Calculated properties

a-InGaZnO4 at a low density of 5.53 g/cm³, In atom (bonded to 5 O at 2.10 to 2.24 Å), pristine, quenched model 5 by r²SCAN with semicore states (remark: such values missed their lab check, which had only other elements; a learned potential made the glass) → ¹¹⁵In quadrupole coupling C_Q (eQV_zz/h) -169 MHz